Simulation summary

We ran r2SCAN on Pd5Fe in Cmmm and found that its average vacancy-set energy is 1.19 eV.
We ran r2SCAN+rVV10 on the (110) surface of Ag2SiTe2Se in Imm2 and found that its surface formation energy is 0.29 J m-2.
We ran r2SCAN on ordered AuCd0.5Zn0.5 in P4/mmm and found that its shear modulus of elasticity is 26 GPa and its modulus of elasticity is 74 GPa.
When a dilute Y dopant in Zr3N2 in R-3c is calculated with r2SCAN, the E_sol(Y_Zr) is 0.66 eV, the enthalpy of solution of Y substituting for Zr at the solubility limit is 0.98 eV and the Y_Zr defect relaxation volume ΔV_rel is 4.6 Å3.
When CuB31N32 in Imm2 is calculated with r2SCAN+rVV10, the mean atomic volume is 8.9 Å³ per atom.
When cubic Laves phase Al2Y is calculated with r2SCAN, the bulk modulus is 86 GPa. As measured, it has a bulk modulus of 80 GPa.
We ran r2SCAN+rVV10 on a silver interstitial defect in BiGa2P in I-42d and found that its excess volume of the cell with one added Ag atom over the pristine cell is 24.8 Å3 and its ΔM_tot of the cell on adding one Ag atom is 0.00 μB.
We ran r2SCAN on HfW15Ru48 in Fmm2 and found that its shear modulus of elasticity is 165 GPa and its modulus of elasticity is 424 GPa.
When the (012) AgSr2Ge3 surface in Fmmm is calculated with r2SCAN, the surface formation energy is 0.75 J m-2.
We ran r2SCAN on RuCeB2 in Pnma and found that its mean atomic volume is 12.8 Å³ per atom.
When the (311) InCo7N2 surface in Fm-3m is calculated with r2SCAN, the surface formation energy is 1.79 J m-2.
We ran r2SCAN on SrAlSi5O2N7 in P1 and found that its mass per unit volume is 3.27 g cm⁻³, its energy relative to competing phases is 21 meV per atom and its crystal binding energy relative to isolated atoms is 5.99 eV/atom.